## K2Na2Eu4Nb2O13 in C2/c
r2SCAN results
4d orbital population per Nb atom (occupied states): 2.6
normalized first moment of the occupied Nb 4d projected density of states about the VBM: -4.07 eV
2p orbital population per O atom (occupied states): 4.9
normalized first moment of the occupied O 2p projected density of states about the VBM: -2.48 eV

## ScHf₃P₄ in P2/c
r2SCAN results
average Bader volume per Sc atom: 10.3 Å³
average Bader volume per Hf atom: 13.2 Å³
average Bader volume per P atom: 23.5 Å³

## C₁₁H₁₁NO₃S₂ in P1̄
HSE06 results
computed Eg^dir: 2.57 eV
computed SOC-corrected band gap: 2.57 eV

## CoPdSe4 in P21/c
r2SCAN results
Co magnetic moment: 1.59 μ_B
Pd magnetic moment: -0.10 μ_B

## V4Mo2Al3C3 in C2/c
r2SCAN results
real permittivity ε′ at 633 nm: 5.3
imaginary part of the dielectric function at 633 nm: 15

## Ca122 (CaFe₂As₂) in I4/mmm
r2SCAN results
shear elastic modulus: 23.4 GPa
elastic modulus: 62.4 GPa
Poisson's ratio: 0.33
ρ: 5.39 g/cm3
bulk modulus −V(∂P/∂V): 60.5 GPa
elastic anisotropy (universal index): 2.2

## alpha-CsSO2F in Pnma
r2SCAN results
average Bader charge of Cs: 0.92 e
average Bader charge of S: 2.53 e
average Bader charge of O: -1.39 e
average Bader charge of F: -0.68 e

## CaYPtZn in Amm2
r2SCAN results
free-carrier plasma frequency: 3.52 eV
rms band velocity at the Fermi level: 4.36 ×10⁵ m/s
ρλ: 18.6 ×10⁻¹⁶ Ω m²
minimum plasma frequency: 3.37 eV
max. plasma freq.: 3.62 eV
ρλ along the most favorable axis: 17.7 ×10⁻¹⁶ Ω m²

## zirconium triselenide (ZrSe₃) in P2₁/m
r²SCAN+rVV10 results
electron band mass: 0.40 m₀

## Sc4CoNi2 in R-3m
r2SCAN results
shear elastic modulus: 43.1 GPa
elastic modulus: 111 GPa
Poisson's ratio: 0.29
ρ: 4.86 g/cm3
bulk modulus −V(∂P/∂V): 88.4 GPa
elastic anisotropy (universal index): 1.1

## ScZr₂PdCu₂Al₃ in Amm2
r2SCAN results
bulk modulus K: 127 GPa

## LaGe₅ in Immm
r2SCAN results
absorption cross section per unit volume of a small sphere in water from 400 to 700 nm: 9.9 μm²/μm³
absorption cross section per unit volume of a small sphere in water from 700 to 1350 nm: 3.5 μm²/μm³